First-principles data

When the Li_Ga–F_N pair in wurtzite gallium nitride in P63mc (charge +1, spin 1/2, about Cs symmetry, nucleus: Ga with 4 N at 1.94 to 1.95 Å, 4.39 Å from the atom with the most spin, mean of 2 alike) is calculated with DD-PBE0 on HSE06 geometries, the e²qQ/h for ⁶⁹Ga is 2.82 MHz and the spin-up minus spin-down electron count in the atom's Voronoi cell is 0.001 electrons. We ran HSE06 on the point defect Ir_Ga in β-gallium(III) oxide in C2/m (charge +2, spin 1, on the Ga site with 6 O at a mean 2.00 Å, about Cs symmetry, nucleus: Ga with 4 O at 1.82 to 1.90 Å, 3.41 Å from the atom with the most spin, mean of 2 alike) and found that its e²qQ/h for ⁶⁹Ga is 25.1 MHz, its asymmetry parameter η is 0.09, its spin-up minus spin-down electron count in the atom's Voronoi cell is 0.000 electrons, its site-projected net spin of s character (PAW sphere) is -0.001 electrons, its spin-up minus spin-down p occupation in the atom's PAW sphere is -0.001 electrons and its integrated d spin density inside the atomic PAW sphere is 0.002 electrons.